erbium nickel boride Er2Ni17B3 in R-3m, No. 166 / PBE / lattice constant a: 8.563 Å / lattice parameter c: 12.22 Å
hafnium nickel silicide HfNiSi2 in Pmma, No. 51, P = 6 GPa / PBE / lattice constant a: 7.131 Å / cell length b: 3.528 Å / lattice parameter c: 4.649 Å / volumetric mass density: 8.328 g/cm^3 / avg. NN distance rNN: 2.431 Å / minimum first-shell coordination distance d_min of Si: 2.306 Å
zirconium iron silicide ZrFe6Si6 in Cmmm, No. 65, [1-100] axis strained uniaxially by +2.25% / PBE (remark: doubtful) / lattice constant a: 4.866 Å / cell length b: 8.676 Å / lattice parameter c: 7.766 Å / volumetric mass density: 6.024 g/cm^3 / avg. NN distance rNN: 2.422 Å / minimum first-shell coordination distance d_min of Fe: 2.398 Å
indium gallium oxide InGa3O6 in R3, No. 146, under biaxial strain of +1.5% in the (0001) plane / LDA / lattice constant a: 5.167 Å / lattice parameter c: 13.39 Å / volumetric mass density: 6.761 g/cm^3 / avg. NN distance rNN: 1.954 Å / minimum first-shell coordination distance d_min of In: 2.087 Å / maximum distance from In to its first-shell neighbors: 2.259 Å
B13C2 in R-3m / PBE / lattice constant a: 5.656 Å / lattice parameter c: 12.12 Å / volumetric mass density: 2.441 g/cm^3 / avg. NN distance rNN: 1.639 Å; vs measured: a = 5.633, c = 12.164 Å (rhombohedral, 300 K, X-ray diffraction); B6.5C (alloy, R-3m): density = 2.44 g/cm³ (X-ray)
SnSi3Ge4 in P3m1, No. 156 / PBE / lattice constant a: 4.048 Å / lattice parameter c: 26.77 Å / volumetric mass density: 4.313 g/cm^3 / avg. NN distance rNN: 2.458 Å
Sn2GePb5 in Pmm2, No. 25, under biaxial strain of +1% in the (001) plane / PBEsol / lattice constant a: 4.696 Å / cell length b: 9.508 Å / lattice parameter c: 6.624 Å / volumetric mass density: 7.557 g/cm^3 / avg. NN distance rNN: 2.826 Å / minimum first-shell coordination distance d_min of Sn: 2.737 Å
Be2Zn2STe3 in Cm, No. 8, under biaxial strain of +1% in the (001) plane / PBEsol / lattice constant a: 13.24 Å / cell length b: 4.053 Å / lattice parameter c: 6.929 Å / volumetric mass density: 5.112 g/cm^3 / avg. NN distance rNN: 2.339 Å / minimum first-shell coordination distance d_min of Be: 2.117 Å
gadolinium gallium oxide GdGa3O6 in Cm, No. 8, under biaxial strain of +1.2% in the (001) plane / PBE / lattice constant a: 13.06 Å / cell length b: 3.307 Å / lattice parameter c: 6.078 Å / volumetric mass density: 5.978 g/cm^3 / avg. NN distance rNN: 1.928 Å / minimum first-shell coordination distance d_min of O: 1.832 Å
Zn2SnSiO6 in R3, No. 146, under biaxial strain of -1.2% in the (0001) plane / r2SCAN / lattice constant a: 5.000 Å / lattice parameter c: 13.82 Å / volumetric mass density: 6.219 g/cm^3 / avg. NN distance rNN: 1.860 Å / minimum first-shell coordination distance d_min of Sn: 2.008 Å / maximum distance from Sn to its first-shell neighbors: 2.081 Å
VSn2S2Se4 in Cm, +0.75% biaxial strain in the (001) plane / PBE+D3(BJ) / lattice constant a: 19.73 Å / cell length b: 3.668 Å / lattice parameter c: 5.620 Å / volumetric mass density: 5.458 g/cm^3 / avg. NN distance rNN: 2.553 Å / minimum first-shell coordination distance d_min of V: 2.395 Å
WSeS in P-6m2 / PBE+D3(BJ) / lattice constant a: 3.213 Å / lattice parameter c: 24.92 Å / volumetric mass density: 8.791 g/cm^3 / avg. NN distance rNN: 2.462 Å